First-principles data

rhombohedral In₈As₇Sb [R3] / SevenNet-0 (machine-learned potential) / shear modulus (Hill average) 15.42 GPa / Young's modulus (Hill average) 41.52 GPa / elastic constant C11 63.16 GPa / elastic constant C12 33.53 GPa / elastic constant C13 36.71 GPa / elastic constant C33 66.05 GPa
trigonal MnMgTeO₆ [P312] / PET-OMat-S (machine-learned potential) (remark: not the ground state) / shear modulus (Hill average) 64.06 GPa / Young's modulus (Hill average) 162.4 GPa / elastic constant C11 276.9 GPa / elastic constant C12 101.3 GPa / elastic constant C13 55.28 GPa / elastic constant C33 143.6 GPa
MoCo2Ni [I4/mmm] / MACE-MPA-0 (machine-learned potential) / shear modulus (Hill average) 139.2 GPa / Young's modulus (Hill average) 355.1 GPa / elastic constant C11 416.3 GPa / elastic constant C12 191.6 GPa / elastic constant C13 186.9 GPa / elastic constant C33 410.4 GPa
monoclinic Cr-Ru-Pt compound CrRu₂Pt₆ [C2/m] / MACE-MPA-0 (machine-learned potential) (remark: not the ground state) / shear modulus (Hill average) 87.09 GPa / Young's modulus (Hill average) 234.3 GPa / Poisson's ratio (Hill average) 0.345 / longitudinal speed of sound in a polycrystal 4.567 km/s / transverse speed of sound in a polycrystal 2.220 km/s / elastic Debye temperature 301.9 K
orthorhombic In₅As₂Sb₃ [Imm2] / PET-OMAD-S (machine-learned potential) / shear modulus (Hill average) 21.94 GPa / Young's modulus (Hill average) 56.87 GPa / Poisson's ratio (Hill average) 0.296 / Vickers hardness (empirical estimate) 3.313 GPa / longitudinal speed of sound in a polycrystal 3.655 km/s / transverse speed of sound in a polycrystal 1.968 km/s
trigonal Ta-Pd-Ni-Al compound Ta₂PdNi₃Al₂ [P3m1] / EAM (force field) / shear modulus (Hill average) 22.43 GPa / Young's modulus (Hill average) 63.20 GPa / elastic constant C11 129.8 GPa / elastic constant C12 106.2 GPa / elastic constant C13 90.31 GPa / elastic constant C33 227.7 GPa
tetragonal In₃AgP₂Se₂ [P4̄m2] / MACE-MPA-0 (machine-learned potential) / shear modulus (Hill average) 17.37 GPa / Young's modulus (Hill average) 46.77 GPa / elastic constant C11 82.03 GPa / elastic constant C12 27.27 GPa / elastic constant C13 42.63 GPa / elastic constant C33 66.94 GPa
WNi4Al [F-43m] / MACE-MPA-0 (machine-learned potential) / shear modulus (Hill average) 79.74 GPa / Young's modulus (Hill average) 212.8 GPa / elastic constant C11 290.7 GPa / elastic constant C12 175.8 GPa / elastic constant C44 99.34 GPa / Poisson's ratio (Hill average) 0.334